Calculated properties

rev-vdW-DF2//r2SCAN+rVV10 gives the reaction HCl(g) → Cl(surface) + 1/2 H2(g) on Cl-covered Au(100) at a coverage of 3.0 Cl atoms/nm², starting from the clean surface (A = 1.34 nm² per surface cell) (remark: r2SCAN+rVV10 missed its lab check) an average reaction energy from zero to this coverage of -0.45 eV.
r2SCAN+rVV10 predicts that the reaction O(surface) + 2 HBr(g) → 2 Br(surface) + H2O(g) on initially bare (110) surface of rutile SnO2 after exchanging 0.8 oxygen atoms per square nanometer for 2 bromine atoms apiece (A = 1.29 nm² per surface cell) (remark: not checked against measurements; sensitive to the slab's thickness) has an average reaction energy from zero to this coverage of -2.54 eV.
rev-vdW-DF2//r2SCAN+rVV10 gives the reaction F(g) → F(surface) on initially bare Ag(111), after adsorbing 27.8 F per nm² (0.86 nm² cell) (remark: r2SCAN+rVV10 missed its lab check; a rebuilt layer, which a real surface needn't reach) an average reaction energy from zero to this coverage of -3.34 eV.
rev-vdW-DF2//r2SCAN+rVV10 predicts that the reaction I(g) → I(surface) on initially unpassivated, dimerized germanium (100) in the buckled p(2×2) structure, after adsorbing 12.5 iodine atoms per nm² (A = 1.28 nm² per surface cell) (remark: r2SCAN+rVV10 missed its lab check on metals; a lower structure may exist; a rebuilt layer, which a real surface needn't reach) has an average reaction energy from zero to this coverage of -2.09 eV.
rev-vdW-DF2//r2SCAN+rVV10 predicts that the reaction OH(surface) + HBr(g) → Br(surface) + H2O(g) on GaN(0001), with OH on three in four of the top Ga atoms and H2O on the rest, after replacing 5.7 OH per nm² by Br (1.05 nm² cell) (remark: not checked against measurements; a rebuilt layer, which a real surface needn't reach; the polar slab has an unscreened field; the starting surface has a lower form) has an average reaction energy from zero to this coverage of -0.57 eV and a ΔEr averaged over the coverage interval starting at 2.9 nm⁻² and ending at this coverage of -0.52 eV.
r2SCAN+rVV10 gives the reaction S(g) → S(surface) on S-covered Mo(211) at a coverage of 16.5 S atoms/nm², starting from the clean surface (A = 0.97 nm² per surface cell) (remark: this method missed its lab check; a rebuilt layer, which a real surface needn't reach; r2SCAN+rVV10's magnetism here may be an artefact) an average reaction energy from zero to this coverage of -5.01 eV.
rev-vdW-DF2//r2SCAN+rVV10 gives the reaction 1/2 Br2(g) → Br(surface) on initially clean GaAs(110) after adsorption of 1.5 Br atoms per nm² (A = 1.35 nm² per surface cell) (remark: r2SCAN+rVV10 missed its lab check on metals) an average reaction energy from zero to this coverage of -1.33 eV.
RPBE//r2SCAN+rVV10 gives the reaction S(g) → S(surface) on initially unpassivated, dimerized silicon (100) in the buckled p(2×2) structure, after adsorbing 1.7 sulfur atoms per nm² (A = 1.18 nm² per surface cell) (remark: r2SCAN+rVV10 missed its lab check on metals) an average reaction energy from zero to this coverage of -4.38 eV.
r2SCAN+rVV10 predicts that the reaction HF(g) → HF(surface, split or whole) on fluorinated anatase TiO2 (001) surface (4.7 terminal F/nm²) with 0.8 HF/nm² adsorbed (A = 1.28 nm² per surface cell) (remark: not checked against measurements; a rebuilt layer, which a real surface needn't reach) has an average reaction energy from zero to this coverage of -1.16 eV.
rev-vdW-DF2//r2SCAN+rVV10 predicts that the reaction Cl(g) → Cl(surface) on Cl-covered Rh(100) at a coverage of 13.9 Cl atoms/nm², starting from the clean surface (A = 1.15 nm² per surface cell) (remark: r2SCAN+rVV10 missed its lab check; a rebuilt layer, which a real surface needn't reach; r2SCAN+rVV10's magnetism here may be an artefact) has an average reaction energy from zero to this coverage of -2.85 eV.
r2SCAN+rVV10 predicts that the reaction 1/2 F2(g) → F(surface) on (11-20) face of 4H-SiC, initially bare, after uptake of 14.9 F per square nanometre (A = 1.07 nm² per surface cell) (remark: this method missed its lab check on metals; a rebuilt layer, which a real surface needn't reach) has an average reaction energy from zero to this coverage of -4.47 eV and a ΔEr averaged over the coverage interval starting at 11.2 nm⁻² and ending at this coverage of -4.06 eV.
RPBE//r2SCAN+rVV10 predicts that the reaction H2S(g) → S(surface) + H2(g) on S-covered Nb(110) at a coverage of 4.3 S atoms/nm², starting from the clean surface (A = 0.92 nm² per surface cell) (remark: r2SCAN+rVV10 missed its lab check) has an average reaction energy from zero to this coverage of -2.92 eV.